First-principles data

## C8H4CuN2O4 (Pnma)
r2SCAN+rVV10 results
site-averaged Cu spin moment (incl. induced contributions): 1 Bohr magnetons

## Sr2FeZrO6 (P4/mmm)
r²SCAN results
site-averaged Fe spin moment (incl. induced contributions): 3.94 Bohr magnetons

## MgMnTe2 (R3m)
r²SCAN results
site-averaged Mn spin moment (incl. induced contributions): 4.9 Bohr magnetons

## Rh3Pd2Pt4 (C2/m)
r²SCAN results
site-averaged Pd spin moment (incl. induced contributions): 0.42 Bohr magnetons